Simulation summary

crystal, space group, system, method, remark, result
hexagonal Sc3Bi2Te, #194, -, r2SCAN+rVV10, -, volume 26 Å³/atom
orthorhombic Ta2Pd, #69, (113) surface, r2SCAN, -, γ_surf 2.4 J/m²
CrTiVTe4, Cm, -, r2SCAN, without scattering by electrons or spins, "r2SCAN-BTE κ_l ∥ a at 300 K 1.84 W/(m K); κ_ph(300 K) parallel to b from the Peierls–Boltzmann equation at the r²SCAN level 2.15 W/(m K); c-axis lattice thermal conductivity at 300 K from the Boltzmann transport equation with r2SCAN 1.80 W/(m K); κ_L (avg., isotopically pure, 300 K, r2SCAN-BTE) 2.02 W/(m K); phonon thermal conductivity κ_ph in the direction where it is highest, from the Boltzmann equation with r2SCAN at 300 K 2.15 W/(m K)"
YScV2O8, I-4m2, -, r2SCAN, -, formation enthalpy -3.2 eV atom⁻¹
Sr2Pd3As3, Immm, -, r2SCAN, -, B_0 84 GPa
cubic SrRu4Sb12, #204, -, r2SCAN, -, "Fermi velocity (RMS average) 2.55 10⁵ m/s; ħω_p,a 1.59 eV; b-axis plasma frequency 1.59 eV; intraband plasma frequency for c-axis polarisation 1.59 eV"
Ti3GeO8, Amm2, -, r2SCANh, -, ion-clamped dielectric constant 5.61; lowest Γ-point optical vibrational wavenumber 109 1/cm; top of the phonon spectrum at Γ with the LO–TO correction applied 855 1/cm
cubic CaMgAl4, #216, -, linear response in r2SCAN, -, electron-phonon coupling constant 0.52